DFT results

With PBE, we obtain for the H3C–Si(NH)–O–Si(O)–OCH3 dimer on a +2% strained surface an E_strain + E_steric of 1.16 eV per dimer and an ionisation energy of 3.67 eV.
With PBE, we obtain for Be6CuNi (P-6m2) a formation enthalpy of -0.16 eV atom⁻¹.
With r2SCAN, we obtain for Rh3Te4 (C2/m) a ρ of 8.75 g/cm³, an E_hull (compound itself excluded from the hull) of -9 meV atom⁻¹, an E_coh of 4.06 eV atom⁻¹ and a density of states at the Fermi level of 0.41 per eV per atom.
With HSE06, we obtain for CsAsO2 (Pbcm) a calculated band gap Eg of 5.09 eV.